Computed values

Au₂InNi, (100) thin film, about 8 Å thick ({110} on the underlying tetragonal axes), with Sn for the outermost In / HSEsol / work function: 4.84 eV
In₃ScZr₃, (0001) thin film, about 12 Å thick (on the ordered crystal's own axes), with Al for the outermost In / r²SCAN / work function: 3.88 eV
(110)-oriented Al₃CuNi₄ surface (P4/mmm), 10.2 Å film / GGA-PBEsol / work function: 4.86 eV
CaLa₂Te₃, (101̄0) thin film, about 12 Å thick ({211} on the underlying cubic axes) / HISS (remark: doubtful: this k-mesh is coarse for a metal) / work function: 3.29 eV